DFT results

1. In2Sb2Te3Se3, two-dimensional (2D) nanosheet: LDA (remark: doubtful: it includes the strain energy of another functional's geometry) formation energy per atom -0.18 eV/atom
2. TaZrBa2O6 (space group Fm-3m): LDA formation energy per atom -3.65 eV/atom